## Y3RhPd2Ga3 (P-62m)
PET-OMAD-S (machine-learned potential) results
lowest optical phonon at the zone centre (negative if imaginary): 100.5 cm⁻¹

## carbon ditelluride (Cmce), at 1.5 GPa
vdW-DF-C09 results
lowest optical phonon at the zone centre (negative if imaginary): 53.25 cm⁻¹

## BaV2SnO6 (P4/mmm)
SevenNet-0 (machine-learned potential) results
lowest optical phonon at the zone centre (negative if imaginary): -125.7 cm⁻¹

## In2AlAs3 (P-3m1)
PET-OMAD-S (machine-learned potential) results
lowest optical phonon at the zone centre (negative if imaginary): 61.86 cm⁻¹

## Ba2TiSnO6 (Fm-3m), -1.5% biaxial strain in the (001) plane
GGA-PBEsol results
lowest optical phonon at the zone centre (negative if imaginary): 100.1 cm⁻¹
mean electronic relative permittivity: 5.272
long-wavelength refractive index (mean over directions): 2.296
birefringence (extraordinary less ordinary index): -0.004

## C12H4I4O2S4 (P-1)
optPBE-vdW results
lowest optical phonon at the zone centre (negative if imaginary): 31.90 cm⁻¹

## CoGeSi (P63/mmc)
MACE-MPA-0 (machine-learned potential) results
lowest optical phonon at the zone centre (negative if imaginary): -171.2 cm⁻¹

## Zn2GaBiO6 (R3)
MACE-MPA-0 (machine-learned potential) results
lowest optical phonon at the zone centre (negative if imaginary): 103.4 cm⁻¹

## Ti4TaAl5 (P4/mmm)
EAM (force field) results
remark: doubtful: it relaxed to a cell whose proportions differ from the given one's by over 8%
lowest optical phonon at the zone centre (negative if imaginary): 31.47 cm⁻¹

## C10H24Cu2N4O8 (P-1), at 2 GPa
r²SCAN+D3(BJ) results
remark: not the ground state
lowest optical phonon at the zone centre (negative if imaginary): 71.30 cm⁻¹

## ScBN2 (Pmma)
rev-vdW-DF2 results
lowest optical phonon at the zone centre (negative if imaginary): -269.4 cm⁻¹

## LaTaSbO6 (P312)
CHGNet 0.3.0 (machine-learned potential) results
lowest optical phonon at the zone centre (negative if imaginary): 67.51 cm⁻¹